DFT results

IrO2 (P42/mnm), Fe substituting for Ir, 1 in 8 | PBE (remark: doubtful) | average DOS within approximately ±0.4 eV of the Fermi level 0.507 states/eV per atom | M_tot per cell 1.133 μB | highest spin moment of any atom 1.071 μB
A15 Nb3Pb, neutral niobium on the lead site (Nb(Pb)), simulation box of 32 atoms | r2SCAN | average DOS within approximately ±0.4 eV of the Fermi level 0.923 states/eV per atom